{"formula": "K2NbVO6", "sg": "Imm2", "xc": "r2SCAN meta-GGA", "volume [Å³ per atom]": 12.8}
{"formula": "CuHgAlSe3", "sg": "Cm", "xc": "HSE06 hybrid DFT", "volume [Å³ per atom]": 24.2}